Compound, Case, Functional, Remark, Result
a free-standing (101) film of 8 cation layers cut from polar orthorhombic (Pca21) Hf0.5Zr0.5O2, "polar axis c, Hf and Zr in alternate planes, in-plane lattice relaxed, with areas as cut, bare, faces named by its polarization as cut", r²SCAN+rVV10, "this method missed its lab check; the film left that phase as it relaxed, and what it became depends on the search", relative change in interlayer spacing from the bulk value for cation layers 1 and 2 (layer 1 at the positive face of the polarisation) -1.3 %; relative change in interlayer spacing from the bulk value for cation layers 2 and 3 (layer 1 at the positive face of the polarisation) 8.7 %; relative change in interlayer spacing from the bulk value for cation layers 3 and 4 (layer 1 at the positive face of the polarisation) 9.6 %; relative change in interlayer spacing from the bulk value for cation layers 4 and 5 (layer 1 at the positive face of the polarisation) 7.3 %; relative change in interlayer spacing from the bulk value for cation layers 5 and 6 (layer 1 at the positive face of the polarisation) 9.8 %; relative change in interlayer spacing from the bulk value for cation layers 6 and 7 (layer 1 at the positive face of the polarisation) 7.4 %
amorphous In-Ga-Zn oxide (In:Ga:Zn = 5:1:6), "O atom (bonded to 2 In and 2 Zn; 3.94 Å from the defect) at interstitial H (charge +1; as a hydroxyl; nearest metals Zn at 2.6 Å, Zn at 2.6 Å, In at 2.6 Å, Zn at 2.8 Å and Zn at 2.8 Å)", HSE06 on r²SCAN geometries, such values missed their lab check; a learned potential made the glass; includes a lasting rearrangement of the glass, ¹⁷O NMR quadrupolar coupling parameter C_Q -2.06 MHz
c-In2O3, "substitutional Ni impurity at the In site, charge-state-specific ground-state geometry", HSE06, not checked against measurements, "change in defect formation energy at -1.5% volumetric strain under hydrostatic deformation, charge state +1, Fermi level at the VBM -206 meV; change in defect formation energy at +1.5% volumetric strain under hydrostatic deformation, charge state +1, Fermi level at the VBM 194 meV; change in defect formation energy at -2% biaxial strain in the (001) plane, most favorable orientation, charge state +1, Fermi level at the VBM -249 meV; change in defect formation energy at +2% biaxial strain in the (001) plane, most favorable orientation, charge state +1, Fermi level at the VBM 293 meV; E_form(ε = -1%) − E_form(ε = 0), uniaxial σ ∥ [110], q = +1, E_F = E_V, lowest-energy orientation -60 meV; E_form(ε = +1%) − E_form(ε = 0), uniaxial σ ∥ [110], q = +1, E_F = E_V, lowest-energy orientation 28 meV"
O2 interstitial in amorphous In-Zn oxide with a cation ratio of In:Zn = 1:2, "site next to a void, relaxing at q = 0 to triplet O2 with no O–metal bonds", r2SCAN, "a learned potential made the glass; not checked against measurements, and a related check on crystals missed; one site in one model", transition level (2-/0) below E_c 0.45 eV; acceptor level (-/0) below E_c 0.39 eV; double acceptor level (2-/-) below E_c 0.51 eV
Rh_4 cluster on the clean ZrN(100) surface, most stable 3D or vertical isomer, r²SCAN+rVV10, -, shortest intracluster Rh–Rh distance 2.47 angstrom; closest contact with a surface N atom 1.98 angstrom; total Bader charge of the cluster -2.06 e; sum of the Hirshfeld spin moments of the cluster atoms 0.0 μ_B; energy to detach the cluster from the support with its shape held frozen (positive if bound) 11.85 eV
amorphous indium gallium zinc oxide with an atomic ratio of In:Ga:Zn = 10:1:1, "O atom (neighbours In at 2.16 Å (which has 6 O), In at 2.19 Å (5 O), In at 2.21 Å (5 O), In at 2.41 Å (6 O); 1.77 Å from the defect) at an O vacancy (charge +2; the missing O was bonded to 3 In; nearest metals In at 1.7 Å, In at 2.3 Å, In at 2.4 Å, In at 3.1 Å and In at 3.3 Å)", r²SCAN with a full core hole, such values missed their lab check; a learned potential made the glass; includes a lasting rearrangement of the glass, O K-edge NEXAFS onset shift referenced to the same atom without the defect 0.18 eV; O K-edge absorption centroid shift relative to the same atom without the defect -0.01 eV
clean Ru(0001) surface, "reaction HfCp(NMe2)3 → Hf(C5H5)(NMe2)2* + NMe2* (HfCp(NMe2)3 = (cyclopentadienyl)tris(dimethylamido)hafnium) at a full inhibitor layer of ethanol (bound by EtOH → C2H5O* + ½ H2; 5.7 per nm²), in-plane cell area 1.57 nm², pressure of the gas 10 Pa", transition-state theory on rev-vdW-DF2//r²SCAN+rVV10, "not checked against measurements; an unconfirmed saddle; includes a rearrangement of the surface; the inhibitors move aside, over an unknown barrier; with estimated vibrations", "log10 of the first-order rate constant for reaction of the adsorbed species, in s⁻¹, at 250 °C -8.7"
sandwich of non-crystalline HfO2 between tungsten (110) slabs enriched in oxygen by 6.2 atoms per nm², model's only W atom bonded to nine W and two O in the electrode in a stack, PBEsol on r²SCAN geometries, "atoms' shifts narrowly missed their lab check; one small model of the interface; the stack has a lower, rebuilt form", initial-state ΔE_B(W 4f) relative to the mean E_B inside the electrode 0.27 eV